monoclinic MgZr2 (No. 12) / EAM (force field) / volume: 22.5 Å³ per atom